Calculated properties

Task: estimate the r2SCAN+rVV10 result for a Hg2ZnSe3(101) slab (Cc).
Answer: surface energy 0.38 J/m²

Task: estimate the r2SCAN+rVV10 result for a SrZnBi2(100) slab (I4/mmm).
Answer: surface energy 0.62 J/m²